Calculated properties

compound	theory	remark	result
two H trapped at one O vacancy in amorphous In–Ga–Zn–O with an In:Ga:Zn cation ratio of 3:1:2	HSE06	a learned potential made the glass; not checked against measurements; in r2SCAN it would probably ionise first at some sites	standard deviation of the easiest single hop's barrier height over sites, for H hopping from metal to metal in charge state 0 0.27 eV
amorphous indium gallium zinc oxide (In:Ga:Zn = 1:1:2 in atomic ratio) with interstitial hydrogen	r2SCAN	a learned potential made the glass; not checked against measurements	site-to-site spread (SD) of the lowest single-hop O–O proton transfer barrier, q = +1 0.22 eV
low-density a-InGaZnO4 (5.24 g/cm³) with interstitial H	HSE06	a learned potential made the glass; not checked against measurements	site-to-site spread (SD) of the lowest single-hop O–O proton transfer barrier, q = +1 0.32 eV
interstitial H in amorphous In-Ga-Zn oxide (In:Ga:Zn = 1:2:1)	HSE06	a learned potential made the glass; not checked against measurements; in r2SCAN it would probably ionise first at some sites	standard deviation of the easiest single hop's barrier height over sites, for H hopping from metal to metal in charge state -1 0.44 eV